compound & symmetry & theory & reflectance at a wavelength of 450 nm [%] & reflectance at a wavelength of 550 nm [%] & reflectance at a wavelength of 633 nm [%] & reflectance at a wavelength of 650 nm [%] \\
\hline
Sc4CuAgGa2 & R-3m & DFT-r2SCAN & 42 & 47 & 47 & 48 \\